DFT (r2SCAN) predicts that ScHf7Os8 (I4/mmm) has an atomic volume of 17.0 Å^3/atom.
DFT (r2SCAN) gives Hf$_2$IrAl$_3$ (Ama2) an atomic volume of 16.6 Å^3/atom.
Boltzmann equation in r2SCAN+U predicts that Pb$_3$Zn$_3$W$_2$O$_{12}$ (Ia$\bar{3}$d) (temperature: 300) has a directionally averaged κ$_L$ at 300 K (BTE, r2SCAN+U) of 1.09 W m⁻¹ K⁻¹, a κ$_{lat}$ along the lowest-conductivity axis (T = 300 K, BTE, r²SCAN+U) of 1.09 W m⁻¹ K⁻¹, a κ$_L$,max/κ$_L$,min at 300 K from the r²SCAN+U phonon BTE of 1.00, a r2SCAN+U average phonon linewidth-to-frequency ratio at 300 K of 7.9 % and a r2SCAN+U coherence fraction κ$_C$/(κ$_P$ + κ$_C$) at 300 K of 72 %.
linear response in r2SCAN predicts that Nb$_5$C$_4$N (P$\bar{6}$m2) has an electron-phonon coupling constant λ of 0.60.